compound; space group; method; result
LuPdCu3Sn; R3m; HSE06, intrinsic part, bands filled at 300 K; "HSE06 SHC 16 ħ/e S/cm; collinear spin Hall conductivity from HSE06 with spins parallel to the spin current 54 ħ/e S/cm"
HfGeTe; P4/nmm; HSE06, intrinsic part, bands filled at 300 K; "HSE06 SHC -298 ħ/e S/cm; collinear spin Hall conductivity from HSE06 with spins parallel to the spin current 58 ħ/e S/cm"
Bi2SbAs; Fd-3m; HSE06, intrinsic part, bands filled at 300 K; "HSE06 SHC 1251 ħ/e S/cm; collinear spin Hall conductivity from HSE06 with spins parallel to the spin current 0 ħ/e S/cm"
Bi13As2; P-3m1; HSE06, intrinsic part, bands filled at 300 K; "HSE06 SHC 845 ħ/e S/cm; collinear spin Hall conductivity from HSE06 with spins parallel to the spin current 210 ħ/e S/cm"
Lu3Mg3Pt4Bi5; I-4m2; HSE06, intrinsic part, bands filled at 300 K; "HSE06 SHC 300 ħ/e S/cm; collinear spin Hall conductivity from HSE06 with spins parallel to the spin current 75 ħ/e S/cm"
BiSbPo; P3m1; HSE06, intrinsic part, bands filled at 300 K; "HSE06 SHC 1042 ħ/e S/cm; collinear spin Hall conductivity from HSE06 with spins parallel to the spin current 43 ħ/e S/cm"
Bi2MoTe2; Pmm2; HSE06, intrinsic part, bands filled at 300 K; "HSE06 SHC 50 ħ/e S/cm; collinear spin Hall conductivity from HSE06 with spins parallel to the spin current 55 ħ/e S/cm"
Hf4NH5; R3m; HSE06, intrinsic part, bands filled at 300 K; "HSE06 SHC -821 ħ/e S/cm; collinear spin Hall conductivity from HSE06 with spins parallel to the spin current 277 ħ/e S/cm"
SrLa3Te4; Pm-3m; HSE06, intrinsic part, bands filled at 300 K; "HSE06 SHC -4 ħ/e S/cm; collinear spin Hall conductivity from HSE06 with spins parallel to the spin current 0 ħ/e S/cm"
LiCu2Bi8Sb; P3m1; HSE06, intrinsic part, bands filled at 300 K; "HSE06 SHC 739 ħ/e S/cm; collinear spin Hall conductivity from HSE06 with spins parallel to the spin current 113 ħ/e S/cm"
hexagonal ZrPt3; -; HSE06, intrinsic part, bands filled at 300 K; HSE06 SHC 52 ħ/e S/cm
TiTa13C7; P3; HSE06, intrinsic part, bands filled at 300 K; HSE06 SHC -1374 ħ/e S/cm
TaW2; Fmmm; HSE06, intrinsic part, bands filled at 300 K; "HSE06 SHC -1019 ħ/e S/cm; collinear spin Hall conductivity from HSE06 with spins parallel to the spin current 267 ħ/e S/cm"
chalcopyrite TlAgTe2; -; HSE06, intrinsic part, bands filled at 300 K; "HSE06 SHC -1 ħ/e S/cm; collinear spin Hall conductivity from HSE06 with spins parallel to the spin current 3 ħ/e S/cm"
pilsenite (Bi4Te3); -; HSE06, intrinsic part, bands filled at 300 K; "HSE06 SHC 93 ħ/e S/cm; collinear spin Hall conductivity from HSE06 with spins parallel to the spin current 118 ħ/e S/cm"
BiSb3; R-3m; HSE06, intrinsic part, bands filled at 300 K; "HSE06 SHC 472 ħ/e S/cm; collinear spin Hall conductivity from HSE06 with spins parallel to the spin current 199 ħ/e S/cm"